DFT results

## AlCo4Zr (No. 216)
r2SCAN+SOC results
spin-only magnetisation: 0.80 T

## Al7Fe5Zr (No. 44)
r2SCAN+SOC results
spin-only magnetisation: 0.65 T

## KVO(AsO4) (Pna21)
r2SCAN+SOC results
spin-only magnetisation: 0.10 T

## NbTiZr2 (No. 225)
r2SCAN+SOC results
spin-only magnetisation: 0.12 T

## VFe2Ru (F-43m)
r2SCAN+SOC results
spin-only magnetisation: 1.12 T

## AgFe4Zr (No. 216)
r2SCAN+SOC results
spin-only magnetisation: 1.22 T

## Fe2NV3 (No. 213)
r2SCAN+SOC results
spin-only magnetisation: 0.83 T

## Fe4RuW (No. 216)
r2SCAN+SOC results
spin-only magnetisation: 1.54 T

## MnNi5Zn4 (P4/mmm)
r2SCAN+SOC results
spin-only magnetisation: 0.55 T

## Co3Rh (No. 221)
r2SCAN+SOC results
spin-only magnetisation: 1.69 T

## Co4GaHf (No. 216)
r2SCAN+SOC results
spin-only magnetisation: 0.92 T

## Cs3H6Mn (No. 225)
r2SCAN+SOC results
spin-only magnetisation: 0.23 T